DFT results

We ran DD-PBE0 on HSE06 geometries on the yttrium-yttrium pair (Y(La)–Y(La)) in hexagonal La2O3 (P-3m1, trigonal) (charge -1, spin 1/2, about C1 symmetry) (remark: the defect's images may have set the spin's place) and found that its combined contribution of all lanthanum atoms to the net spin magnetisation is 0.47 electrons, its combined contribution of all oxygen atoms to the net spin magnetisation is 0.48 electrons and its combined contribution of all yttrium atoms to the net spin magnetisation is 0.05 electrons.